DFT results

According to DFT (PBE), the (010) surface of AgAlSeTe in Cc (4.4 Å film) has a γ_surf of 0.2 J/m2.
According to PBEsol+D3, the ordered Mg0.75Zn0.25S(11-20) surface in No. 166 (9.1 Å thick film) (remark: doubtful: it includes the strain energy of another functional's geometry) has a γ_surf of 1.4 J/m2.